Calculations on Pd3Ni3GeSi2 (space group P-6) with revTPSS yield a computed E_gap of 0.00 eV. Calculations on LiAlBr4 (space group Cmmm) with LDA yield an orientationally averaged effective hole mass (harmonic average) of 1.058 mₑ. With PBE, we obtain for K2WF4Cl2 (space group P4/mmm) a mean density of states in a window of roughly ±0.2 eV centred on E_F of 0.911 states/eV per atom. With PBEsol, we obtain for NbTaSiGe (space group Pmm2) (pressurized to 10 GPa) an a-axis length of 3.130 Å, a lattice parameter b of 8.058 Å, a c-axis length of 4.861 Å, a mass density of 10.14 g/cm³, a mean nearest-neighbour distance of 2.642 Å and a ⟨d_NN⟩ (Ta site, 12-fold coordination) of 2.810 Å. With PBEsol, we obtain for Pd3Cd3Sb2 (space group Pm) (+1% biaxial strain in the (010) plane) an a-axis length of 5.477 Å, a lattice parameter b of 4.415 Å, a c-axis length of 6.658 Å, a mass density of 9.661 g/cm³, a mean nearest-neighbour distance of 2.740 Å and a shortest Sb–X distance (X in the first shell) of 2.686 Å. With HSE06@PBE, we obtain for Zr2N2S (space group Immm) a computed direct gap E_g,dir of 2.992 eV. Calculations on RuCo (space group P2/m) with AM05 yield a net magnetic moment μ of 0.10 μB per atom. Measurements on TiO2 (P42/mnm) find a bulk modulus of 210 GPa (rutile, 298 K). With CHGNet 0.3.0 (machine-learned potential), we obtain for rutile TiO2 a bulk modulus B_0 of 196 GPa. With HSEsol, we obtain for cubic perovskite PbTiO3 a computed direct gap E_g,dir of 2.718 eV. Calculations on Hg7S6Se (space group R3m) with Stillinger-Weber (force field) yield a Voigt–Reuss–Hill shear modulus of 23.30 GPa, a Hill Young's modulus E_H of 62.53 GPa, an elastic stiffness coefficient c11 of 100.1 GPa, an elastic stiffness coefficient c12 of 50.72 GPa, an elastic stiffness coefficient c13 of 46.95 GPa and an elastic stiffness coefficient c33 of 103.4 GPa. With PBE, we obtain for a sheet of GaP (remark: without LO-TO splitting) a maximum zone-center phonon frequency (no LO-TO splitting) of 428 1/cm. Calculations on V2S5 (space group Pmmn) (pressurized to 1.5 GPa) with revPBE yield a computed direct gap E_g,dir of 0.572 eV. Calculations on θ-TaN (space group P-6m2) (-1.2% biaxial strain in the (0001) plane) with PBE yield an electronic density of states at the Fermi level N(E_F) of 0.032 states/eV per atom, a strain energy E_s of 8.117 meV/atom and an average in-plane stress (tensile positive) of -10.09 GPa. With LDA, we obtain for YPtBi (space group F-43m) (-4.5% biaxial strain in the (111) plane, other dimensions held) a lowest zone-centre optic mode frequency (negative when imaginary) of 145.9 1/cm. Calculations on Li6MgI8 (space group Fm-3m) with HSE06@PBE yield a computed direct gap E_g,dir of 4.396 eV. With TPSS, we obtain for In2TeSe (space group P4/mmm) (remark: doubtful: the k-mesh, or the interpolation on it, may be too coarse) a mean density of states in a window of roughly ±0.2 eV centred on E_F of 0.521 states/eV per atom and a mean magnitude of the group velocity on the Fermi surface of 6.421 10⁵ m/s.